r2SCAN-L predicts that CaZnW2O8 (I-4) (remark: doubtful: the cell and its end members may not have kept one structure) has an excess enthalpy over a mechanical mixture of I41/a CaWO₄ and I41/a ZnWO₄ of 29.26 meV/atom.